Calculated properties

Compound, Space group, System, Method, Result
cubic MgIn3O, "Pm-3m, no. 221", -, DFT (r2SCAN), cell volume per atom 22.1 Å³ per atom
rhombohedral Cs4BeAs2, "R-3m, no. 166", in the unit cell of Cs4BeP2, DD-RSH-CAM+SOC, theoretical band gap 2.23 eV
BiInSe2, R3m, on the lattice of YInSe2, HISS, theoretical minimum direct band gap 0.599 eV
triclinic BeAg2SnTeSe3, "P1, no. 1", -, DFT (r2SCAN), directionally averaged hole effective mass (harmonic mean) 0.246 m₀; Γ-point frequency of the computational cell's topmost phonon branch 456.6 cm-1; excess enthalpy over a mechanical mixture of I-4 BeAg2SnSe4 and I-4 BeAg2SnTe4 7.991 meV per atom